r2SCAN meta-GGA run on Ta2Fe5AlB2 (space group P4/mbm) finished: ρλ along the worst axis = 57.5 ×10⁻¹⁶ Ω m², degree of transport spin polarisation = -14 %